formula & symmetry & functional & remark & me* [m_e] \\
\hline
Ca3MgF8 & Pm-3m & PBEsol & - & 0.59 \\
Sr4Li3AgTe4F4 & I-42m & r2SCAN & - & 0.35 \\
CuAg3Bi2O6 & Pc & PBEsol & - & 1.69 \\
RbKCa2Sb2 & P4mm & AK13 & doubtful & 2.39 \\
NaLiAu2Br4 & P2/m & r2SCAN & - & 0.43 \\
Pb2Sn2TeSe3 & Cm & SOGGA11 & - & 0.20 \\
NaLi2Ba3SbBi2 & Amm2 & PBEsol & - & 0.27 \\
BaCaCdAs2 & Cmc21 & r2SCAN & - & 0.34 \\